Computed values

Formula, Theory, Remark, Minimum Au–Au separation [Å]
the Σ25 (430)[001] symmetric tilt grain boundary in fcc Au, r2SCAN, may depend on the cell's size, 2.68